Crystal & Symmetry & Case & Theory & Remark & ΔE_sub [eV] \\
\hline
SSe3Sn2 & - & Al_Sn (next to 6 Se) in a sheet, on 1 of 12 sublattice sites & PET-OMat-S (machine-learned potential) & - & -0.74 \\
GeSiW & I4mm & Sb_Ge, on 1 of 9 sublattice sites & DFT (PBEsol) & - & 1.57 \\
LiB4Ge & Pmmm & In substituting for Li, 1 in 4 & PBE+D3 & doubtful: it includes the strain energy of another functional's geometry & 1.53 \\
CuPt-ordered Ga2AsSb & R3m & Ge substituting for As, 1 in 7 & r2SCAN+SOC & doubtful: it includes the strain energy of another functional's geometry & 0.93 \\
chalcopyrite CdGeAs2 & I-42d & B substituting for Ge, 1 in 8 & DFT (PBEsol) & - & 1.13 \\
As2Ga2InP & P3m1 & Zn_In, on 1 of 4 sublattice sites & DFT (PBE) & - & 0.06 \\
AsGa3Sb2 & P3m1 & Mg_Ga (next to 3 As and 1 Sb), on 1 of 12 sublattice sites & DFT (PBEsol) & - & -0.15 \\
S3SeSn2 & Imm2 & N_S (site 3 of 3), on 1 of 12 sublattice sites & DFT-LDA & doubtful: it includes the strain energy of another functional's geometry & 2.46 \\
GeN4Si2 & Imma & O_N (next to 1 Ge and 3 Si), on 1 of 16 sublattice sites & r2SCAN meta-GGA & - & -0.44 \\
wurtzite ZnO & P63mc & F substituting for O, 1 in 18 & DFT (PBE) & - & -0.12 \\
La2NP & R-3m & O_N, biaxial ε∥ = +1% in (0001) ({111} in cubic indices), 1/7 substitution & r2SCAN meta-GGA & - & -3.65 \\
GaIn3O6 & R3 & Pb_In (site 3 of 3), on 1 of 12 sublattice sites & DFT (PBEsol) & - & 2.20 \\
Ag6InSn & P4/mmm & Pb_In, on 1 of 4 sublattice sites & DFT (PBE) & doubtful: it includes the strain energy of another functional's geometry & 0.59 \\
MoSSe & P-6m2 & Bi_Mo (next to 6 S), on 1 of 8 sublattice sites & PBE+D3(BJ) & - & 5.31 \\
HfZr2TiN4 & R3m & C substituting for N (next to 3 Hf and 3 Ti), 1 in 16 & DFT (PBE) & - & 1.31 \\
willemite-II trisilicon tetranitride & - & Al_Si, on 1 of 12 sublattice sites & WC & doubtful: it includes the strain energy of another functional's geometry & 1.06 \\
Bi2GeSb2Te7 & P3m1 & Br_Te (site 2 of 7), on 1 of 21 sublattice sites & MACE-MPA-0 (machine-learned potential) & doubtful: it includes the strain energy of another functional's geometry & -0.52 \\
Cd3SSeTe & P1 & As substituting for Te (site 1 of 2), 1 in 4 & DFT (PBE) & - & 1.15 \\
zinc-blende GaBi & F-43m & In substituting for Ga, 1 in 16 & PBEsol+D3 & doubtful: it includes the strain energy of another functional's geometry & 0.09 \\
InBr & Cmcm & S substituting for Br, 1 in 12 & DFT-LDA & doubtful: it includes the strain energy of another functional's geometry & 0.93 \\
N4Nb3Ta & P-6m2 & O_N (next to 3 Nb and 3 Ta), on 1 of 16 sublattice sites & DFT (PBEsol) & - & -0.50 \\
PtPdSi & F-43m & Au substituting for Pd, 1 in 8 & DFT (PBE) & doubtful & 1.28 \\
MgO4Zn3 & Pm-3m & N_O (next to 2 Mg and 4 Zn), on 1 of 16 sublattice sites & r2SCAN meta-GGA & - & 5.05 \\
GeSi7 & R3 & Sb_Ge, on 1 of 4 sublattice sites & DFT (PBEsol) & doubtful: it includes the strain energy of another functional's geometry & 0.56 \\